compound; system; functional; remark; result
hydroxylated monoclinic HfO2(-111) with terminal and bridging OH densities of 2.3 and 2.3 nm⁻² respectively; "band of the bend of OH bonded to two Hf (the 2nd highest in wavenumber of 4 such; one mode per cell) at the reacting site before the step (O)2HfCl2* + H2O → (O)2HfCl(OH)* + HCl (earlier: HfCl4 binds at O-H and loses Cl as HCl, then the grafted group loses Cl as HCl to another O-H), in-plane cell area of 1.3 nm²"; rev-vdW-DF2; not checked against measurements; infrared intensity per cell for polarization perpendicular to the surface 4.9 km/mol
AlN(10-10), with one NH2 on each top Al and one H on each top N; band of the bend of NH bonded to three Al (2 modes per cell) at the reacting site after the step N-H* + Hf(NEtMe)4 → N-Hf(NEtMe)3* + HNEtMe, 0.9 nm² cell; GGA-PBEsol; "not checked against measurements; the product may have lower forms"; infrared intensity per cell for polarization perpendicular to the surface 0.6 km/mol
α-cristobalite SiO2(101) surface with 4.9 single silanol groups per nm²; "band of the symmetric Ga-C stretch of CH3 bonded to Ga (mixed with the motion of the slab's own bonds; 2 modes per cell) at the reacting site after the step O-H* + GaMe3 → O-GaMe2* + CH4, in-plane cell area of 1.6 nm²"; rev-vdW-DF2; "not checked against measurements; the product may have lower forms; less sure, as it couples to atoms that were held"; infrared intensity per cell for polarization perpendicular to the surface 13 km/mol
hydroxylated monoclinic ZrO2(-111) slab carrying 4.5 bridging OH groups per square nanometer; "band of the bend of OH bonded to two Zr (the lower in wavenumber of 2 such; one mode per cell) at the reacting site before the step O-H* + MoO2Cl2 → O-MoO2Cl* + HCl, in-plane cell area of 1.3 nm²"; r2SCAN+rVV10; not checked against measurements; infrared intensity per cell for polarization perpendicular to the surface 41 km/mol
(010) facet of beta-phase Ga2O3 hydroxylated to 5.8 terminal and 5.8 bridging OH sites per nm²; "band of the bend of OH bonded to two Ga (mixed with the bend of OH bonded to Ga; the 4th highest in wavenumber of 6 such; 2 modes per cell), in-plane cell area of 1.4 nm²"; GGA-PBEsol; "not checked against measurements; rough, from few k-points"; IR intensity per cell summed over both in-plane directions 120 km/mol
otherwise clean Si(001)-2×1; band of the Si-H stretch of SiH bonded to Ge and two Si (one mode per cell) at the reacting site after the step SiH2* → SiH* + H* (bridging neighbouring atoms of two dimers in one row (Si and Ge)), 2.4 nm² cell; GGA-PBEsol; "not checked against measurements; the product may have lower forms; rough, from few k-points"; IR intensity per cell summed over both in-plane directions 270 km/mol
hydroxylated α-Al2O3(0001), with 15.3 bridging OH per nm²; "band of the Al-O stretch of OH bonded to two Al (mixed with the motion of the slab's own bonds; 3 modes per cell) at the reacting site after the step O-H* + HfI4 → O-HfI3* + HI, 1.4 nm² cell"; r2SCAN+rVV10; "not checked against measurements; the product may have lower forms; less sure, as it couples to atoms that were held"; infrared intensity per cell for polarization perpendicular to the surface 27 km/mol
hydroxylated (0001) face of wurtzite-phase ZnO with bridging OH at an areal density of 5.6 nm⁻²; "band of the symmetric Mo-O stretch of O bonded to Mo and Zn (mixed with the skeletal bend at Zn bonded to four O; one mode per cell) at the reacting site after the step O-H* + MoO2Cl2 → O-MoO2Cl* + HCl, in-plane cell area of 1.1 nm²"; GGA-PBEsol; "not checked against measurements; the slab has an unscreened polarization field; the product may have lower forms"; infrared intensity per cell for polarization perpendicular to the surface 40 km/mol
bare Mo(110); "band of the up-and-down vibration of H bonded to three Mo (mixed with the in-plane vibration of H bonded to three Mo; one mode per cell) at the reacting site after the step NH3 → NH2* + H* (NH3 dissociates at a bond to H), 1.1 nm² cell"; rev-vdW-DF2; "not checked against measurements; the product may have lower forms"; infrared intensity per cell for polarization perpendicular to the surface 0.5 km/mol
β-Si3N4(0001) with 6.0 NH2 and 6.0 NH per nm²; band of the bend of NH bonded to two Si (one mode per cell) at the reacting site before the step N-H* + SiH3(NiPr2) → N-SiH3* + HNiPr2, 1.5 nm² cell; rev-vdW-DF2; not checked against measurements; infrared intensity per cell for polarization perpendicular to the surface 9.7 km/mol
clean Si0.5Ge0.5(001)-2×1; band of the wag of AsH2 bonded to Si (one mode per cell) at the reacting site after the step AsH3(g) → AsH2* + H* (at the two atoms of one dimer (bare Si and bare Si)), in-plane cell area of 2.5 nm²; r2SCAN+rVV10; "not checked against measurements; this method's intensities are noisy on Si and Ge, and weak ones by twofold or more; the product may have lower forms"; infrared intensity per cell for polarization perpendicular to the surface 4.8 km/mol
bare Ru(0001); "band of the Si-C stretch of CH3 bonded to Si (mixed with the rock of CH3 bonded to Ru and Si; one mode per cell) at the reacting site before the step Cl* + SiMe3* → SiMe3Cl (earlier: SiMe3Cl dissociates at its bond to Cl), 1.0 nm² cell"; rev-vdW-DF2; not checked against measurements; infrared intensity per cell for polarization perpendicular to the surface 1.7 km/mol